{"compound": "zincblende GaAs", "space_group": "F-43m", "system": "Cu–N defect pair (CuGa–NAs), charge -2, atom: Cu with 1 N at 2.10 Å and 3 As at 2.46 to 2.47 Å, part of the defect", "method": "PBEsol ΔSCF on r²SCAN geometries", "remark": "such values missed their lab check, which had only other elements; one k-point can split like atoms by about 0.3 eV", "ΔEB(Cu 2p) relative to Cu_Ga (q = -2) [eV]": -0.30}